Simulation summary

SnGe3SeTe3 (R3m) by PBEsol → volume 26 Å³/atom
Au₄Al₃ (I4/mmm) by PBEsol → volume 16 Å³/atom
AuGa2AlAs4 (I-42m) by r²SCAN+SOC → volume 23 Å³/atom
Fe₄Pd₅ (I4/mmm) by HISS (remark: doubtful: it relaxed to a cell whose proportions differ from the given one's by over 8%) → volume 15 Å³/atom
ordered Mg₀.₅Cd₀.₅GeP₁.₅As₀.₅ (P1) by PBEsol → volume 23 Å³/atom
Mg₂Cd₄SeSTe₄ (Cm) by MS-PBEl → volume 32 Å³/atom
ordered Mg₀.₅Zn₀.₅S₀.₂₅Se₀.₇₅ (P3m1), uniaxial strain ε = +1% along [112̄0] by PBEsol → volume 23 Å³/atom
B20 RuGe, (111) biaxial strain, ε = +2.25% by r2SCAN → volume 15 Å³/atom